First-principles data

formula  space group  functional  result
PbIn2Br6  R3  r2SCAN with spin–orbit coupling  energy separation of the spin-split valence bands 17 meV; conduction-electron spin splitting 47 meV; spin-splitting parameter α of the conduction band 0.33 eV Å
monoclinic Cd1 Cl8 Ga2  No. 12  r2SCAN with spin–orbit coupling  energy separation of the spin-split valence bands 0.00 meV; spin-splitting coefficient αVB 0.00 eV Å; conduction-electron spin splitting 0.00 meV; spin-splitting parameter α of the conduction band 0.00 eV Å
monoclinic O7 Rb6 Si2  No. 14  r2SCAN with spin–orbit coupling  energy separation of the spin-split valence bands 0.00 meV; spin-splitting coefficient αVB 0.00 eV Å; conduction-electron spin splitting 0.00 meV; spin-splitting parameter α of the conduction band 0.00 eV Å
LiAcO(TeO3)  P21/m  r2SCAN with spin–orbit coupling  energy separation of the spin-split valence bands 0.00 meV; spin-splitting coefficient αVB 0.00 eV Å; conduction-electron spin splitting 0.00 meV; spin-splitting parameter α of the conduction band 0.00 eV Å
tetragonal O4 Pt1 Sn1  No. 109  r2SCAN with spin–orbit coupling  energy separation of the spin-split valence bands 190 meV; conduction-electron spin splitting 4 meV
monoclinic K6 O1 S6 Si2  No. 14  r2SCAN with spin–orbit coupling  energy separation of the spin-split valence bands 0.00 meV; spin-splitting coefficient αVB 0.00 eV Å; conduction-electron spin splitting 0.00 meV; spin-splitting parameter α of the conduction band 0.00 eV Å
triclinic Cl2 F5 Sb1  No. 2  r2SCAN with spin–orbit coupling  energy separation of the spin-split valence bands 0.00 meV; spin-splitting coefficient αVB 0.00 eV Å; conduction-electron spin splitting 0.00 meV; spin-splitting parameter α of the conduction band 0.00 eV Å
C12H22N4O10  P-1  r2SCAN with spin–orbit coupling  energy separation of the spin-split valence bands 0.00 meV; spin-splitting coefficient αVB 0.00 eV Å; conduction-electron spin splitting 0.00 meV; spin-splitting parameter α of the conduction band 0.00 eV Å
orthorhombic Ca3 In2 P4  No. 58  r2SCAN with spin–orbit coupling  energy separation of the spin-split valence bands 0.00 meV; spin-splitting coefficient αVB 0.00 eV Å; conduction-electron spin splitting 0.00 meV; spin-splitting parameter α of the conduction band 0.00 eV Å
tetragonal As2 Ba3 O5 Pa2  No. 139  r2SCAN with spin–orbit coupling  energy separation of the spin-split valence bands 0.00 meV; spin-splitting coefficient αVB 0.00 eV Å; conduction-electron spin splitting 0.00 meV; spin-splitting parameter α of the conduction band 0.00 eV Å
hexagonal Ag1 S7 Sn1 Y3  No. 173  r2SCAN with spin–orbit coupling  energy separation of the spin-split valence bands 0.00 meV; conduction-electron spin splitting 1 meV
beta-Pb₃(PO₄)₂  No. 166  r2SCAN with spin–orbit coupling  energy separation of the spin-split valence bands 0.00 meV; spin-splitting coefficient αVB 0.00 eV Å; conduction-electron spin splitting 0.00 meV; spin-splitting parameter α of the conduction band 0.00 eV Å